Calculated properties

crystal, system, functional, remark, "core-level F 1s binding energy (from the vacuum level of the adsorbate-free surface, calibrated to one measured line) [eV]"
"bare, unpassivated (-111) surface of the monoclinic polymorph of HfO2", "F atom (bonded to Xe) of intact adsorbed XeF2, areal coverage of 0.76 per square nanometer", HSE06 ΔSCF on r²SCAN+rVV10 geometries, "its lab check passed, but had no case like this; at best metastable, as a reacted form is lower; less sure, as electrons probably drifted into a level that the hole pulls down", 690.78